Simulation summary

When RuGeSi [P4/nmm] is calculated with GGA-PBEsol (remark: without LO-TO splitting), the ω$_{max}$(Γ) is 451 cm^-1.

When Ag1 In4 [I4/mmm, tetragonal] is calculated with WC (remark: without LO-TO splitting), the ω$_{max}$(Γ) is 120 cm^-1.

When Ga3 N1 P1 Sb1 [Cm, monoclinic] is calculated with GGA-PBEsol (remark: without LO-TO splitting), the ω$_{max}$(Γ) is 567 cm^-1.

When Au2 K1 Te2 Tl1 [P$\bar{3}$m1, trigonal] is calculated with PET-MAD-S 1.6 (machine-learned potential) (remark: without LO-TO splitting), the ω$_{max}$(Γ) is 122 cm^-1.

When C2 Mg1 S1 Sc4 [P$\bar{6}$m2, hexagonal] is calculated with GGA-PBEsol (remark: without LO-TO splitting), the ω$_{max}$(Γ) is 534 cm^-1.

When K2AuCoO4 [Amm2] is calculated with GGA-PBEsol (remark: without LO-TO splitting), the ω$_{max}$(Γ) is 629 cm^-1.

We ran PET-MAD-S 1.6 (machine-learned potential) on Cu7 Nb6 [R$\bar{3}$m, rhombohedral] (remark: without LO-TO splitting) and found that its ω$_{max}$(Γ) is 302 cm^-1.

We ran MACE-MPA-0 (machine-learned potential) on Ru3PtGeSi3 [P4mm] (remark: without LO-TO splitting) and found that its ω$_{max}$(Γ) is 360 cm^-1.

When BaIrRh2In4 [R-3m] is calculated with GGA-PBEsol (remark: without LO-TO splitting), the ω$_{max}$(Γ) is 194 cm^-1.

We ran GGA-PBEsol on Pd4 Ru1 Sc5 [P4/mmm, tetragonal] (remark: without LO-TO splitting) and found that its ω$_{max}$(Γ) is 308 cm^-1.

When Ir3 Sc4 [R$\bar{3}$m, rhombohedral] is calculated with GGA-PBEsol (remark: without LO-TO splitting), the ω$_{max}$(Γ) is 279 cm^-1.

We ran SevenNet-0 (machine-learned potential) on Ti5InBi2 [I4/mcm] (remark: without LO-TO splitting) and found that its ω$_{max}$(Γ) is 315 cm^-1.

We ran GGA-PBEsol on Cu1 Ga1 Zr1 [F$\bar{4}$3m, cubic] (remark: without LO-TO splitting) and found that its ω$_{max}$(Γ) is 241 cm^-1.

We ran GGA-PBEsol on SrMgAgAl2 [Imm2] (remark: without LO-TO splitting) and found that its ω$_{max}$(Γ) is 287 cm^-1.

We ran MACE-MPA-0 (machine-learned potential) on Au8 Cu1 [I4/mmm, tetragonal] (remark: without LO-TO splitting) and found that its ω$_{max}$(Γ) is 128 cm^-1.

We ran GGA-PBEsol on Pb3Sn3S2Se4 [P-3m1] (remark: without LO-TO splitting) and found that its ω$_{max}$(Γ) is 225 cm^-1.

When Ag1 Pd1 Sc1 [I4mm, tetragonal] is calculated with GGA-PBEsol (remark: without LO-TO splitting), the ω$_{max}$(Γ) is 228 cm^-1.

When N2 O1 Ta1 Y1 [Pnma, orthorhombic] is calculated with SevenNet-l3i5 (machine-learned potential) (remark: without LO-TO splitting), the ω$_{max}$(Γ) is 795 cm^-1.

When Hf2ZrIn3 [Cmmm] is calculated with MACE-MPA-0 (machine-learned potential) (remark: without LO-TO splitting), the ω$_{max}$(Γ) is 161 cm^-1.

We ran SevenNet-0 (machine-learned potential) on Ca1 In1 Pt2 [P6$_3$/mmc, hexagonal] (remark: without LO-TO splitting) and found that its ω$_{max}$(Γ) is 165 cm^-1.

When Au3 Ti1 Zn3 [R$\bar{3}$, rhombohedral] is calculated with r²SCAN (remark: doubtful; without LO-TO splitting), the ω$_{max}$(Γ) is 215 cm^-1.

When ScTlGeCl6 [P312] is calculated with GGA-PBEsol (remark: without LO-TO splitting), the ω$_{max}$(Γ) is 291 cm^-1.

We ran GGA-PBEsol on In5AsSb4 [I-4] (remark: without LO-TO splitting) and found that its ω$_{max}$(Γ) is 202 cm^-1.

When Sc4BBrCl4 [C2/m] is calculated with GGA-PBEsol (remark: without LO-TO splitting), the ω$_{max}$(Γ) is 566 cm^-1.